compound	space group	case	theory	remark	surface energy [J/m2]
(112̄0)-oriented α-germanium monotelluride surface	R3m	slab thickness = 6.2 Å	BLYP	doubtful: it includes the strain energy of another functional's geometry	0.1
InAlO3	C2/m	(100) surface, 12.6 Å film	PBE+D3(BJ)	doubtful: it includes the strain energy of another functional's geometry	0.7
(010)-oriented Cu₂Al₅ surface	P1̄	slab thickness = 17.0 Å	PBE+D3(BJ)	doubtful: it includes the strain energy of another functional's geometry	1.5
In4GaP5	R3m	(11-20) surface, 6.2 Å film	SevenNet-0+D3(BJ) (machine-learned potential)	-	0.8
(110)-oriented Ti₄AgCu surface	P4/mmm	slab thickness = 6.2 Å	CHGNet 0.3.0 (machine-learned potential)	-	1.1
(100)-oriented TiIrO₄ surface	Cmmm	slab thickness = 12.8 Å	DFT (LDA)	doubtful: it includes the strain energy of another functional's geometry	1.7
(010)-oriented Zr₂SiGe surface	P2₁/m	slab thickness = 5.8 Å	DFT-r2SCAN	doubtful: it includes the strain energy of another functional's geometry	1.7
(100)-oriented YRu₂Si₂ surface	I4/mmm	slab thickness = 8.3 Å	PET-OMat-S (machine-learned potential)	-	2.2
rhombohedral Sb	R-3m	(0001) surface, 7.3 Å film	DFT-PBEsol	-	0.3
(112̄0)-oriented AgAuCuSn surface	P3m1	slab thickness = 8.4 Å	DFT-PBEsol	-	0.9
(010)-oriented M'-lutetium tantalate surface	-	slab thickness = 16.2 Å	DFT-PBE	doubtful: it includes the strain energy of another functional's geometry	0.6
Zr2GaBi	Amm2	(010) surface, 7.8 Å film	DFT-PBEsol	-	1.6
(100)-oriented VTaO₄ surface	Cmmm	slab thickness = 6.6 Å	DFT-PBE	-	0.8
(111)-oriented thallium hexachlorostannate surface	Fm3̄m	slab thickness = 5.9 Å	DFT-PBE	-	0.0
(112̄0)-oriented Ga₂AlSb₃ surface	P3m1	slab thickness = 8.6 Å	DFT-PBE	doubtful: it includes the strain energy of another functional's geometry	0.5
(001)-oriented rock-salt magnesium sulphide surface	-	slab thickness = 12.9 Å	DFT-r2SCAN	doubtful: it includes the strain energy of another functional's geometry	0.5
Ga4P2AsSb	R3m	(11-20) surface, 8.1 Å film	PET-OMat-S (machine-learned potential)	-	0.5
(112̄0)-oriented AuInTe₂ surface	R3m	slab thickness = 4.5 Å	DFT-PBEsol	-	0.2
(112̄0)-oriented strontium subnitride surface	R3̄m	slab thickness = 5.7 Å	PET-MAD-S 1.6 (machine-learned potential)	-	0.7
(110)-oriented CoPtNi surface	I4mm	slab thickness = 7.4 Å	DFT-r2SCAN	doubtful: it includes the strain energy of another functional's geometry	2.2
(112̄0)-oriented Sr₂H₃I surface	P3̄m1	slab thickness = 6.4 Å	DFT (LDA)	doubtful: it includes the strain energy of another functional's geometry	0.6
(100)-oriented lithium orthothiophosphate surface	I4̄2m	slab thickness = 11.1 Å	DFT-PBEsol	-	0.5
wurtzite CdS	P63mc	(10-10) surface, 3.6 Å film	DFT (LDA)	doubtful: it includes the strain energy of another functional's geometry	0.4
(001)-oriented Li₄NF surface	I4₁/a	slab thickness = 9.8 Å	PBEsol+D3	-	1.2